DFT results

We ran r2SCAN+rVV10 on ordered W₀.₅Mo₀.₅Se₂ in C2/m (remark: doubtful: it includes the strain energy of another functional's geometry) and found that its formation energy per atom is -0.67 eV per atom. When AlInO₃ in R3c is calculated with DFT-r2SCAN (remark: doubtful: it includes the strain energy of another functional's geometry), the formation energy per atom is -2.56 eV per atom. When magnesium metasilicate (MgSiO₃) in Imm2 is calculated with MS2 (remark: doubtful: it includes the strain energy of another functional's geometry), the formation energy per atom is -2.75 eV per atom. In the lab, MgSiO3 (enstatite, Pbca) shows a formation enthalpy of -3.2109 eV/atom (298 K). When AuCoFe₂ in Pmmm is calculated with DFT-PBE, the formation energy per atom is 0.09 eV per atom. When an ultrathin sheet of BiGeSbTe₄ in R3m (1 layer thick) is calculated with r2SCAN+rVV10 (remark: doubtful: it includes the strain energy of another functional's geometry), the formation energy per atom is -0.08 eV per atom. When an ultrathin sheet of β-gallium monotelluride (1 layer thick) is calculated with r2SCAN+D3(BJ) (remark: doubtful: it includes the strain energy of another functional's geometry), the formation energy per atom is -0.37 eV per atom. We ran PBE+D3 on LaGaO3 in Imma and found that its formation energy per atom is -2.78 eV per atom. When Cr₂N₅Ti₃ in C2/m is calculated with DFT-PBE (remark: doubtful: it includes the strain energy of another functional's geometry), the formation energy per atom is -1.30 eV per atom.